{"formula": "SrCaCu2", "sg": "Fm-3m", "xc": "HSE06", "calculated VBM–CBM gap [eV]": 0.00}
{"formula": "AuNa2H5", "sg": "I4mm, tetragonal", "xc": "HSE06", "calculated VBM–CBM gap [eV]": 1.70}
{"formula": "Al4TiSc", "sg": "F-43m, cubic", "xc": "HSE06", "calculated VBM–CBM gap [eV]": 0.00}
{"formula": "Li2ClI", "sg": "I-42d, tetragonal", "case": "under biaxial strain of +3% in the (001) plane", "xc": "PBE0", "calculated VBM–CBM gap [eV]": 6.11}